We ran DFT-r2SCAN on Cu2HgSnS2Se2 [P1] and found that its longest distance from Sn to its first shell of neighbours is 2.588 Å. We ran DFT-r2SCAN on TiNb4 [C2/m] and found that its bulk modulus is 162 GPa.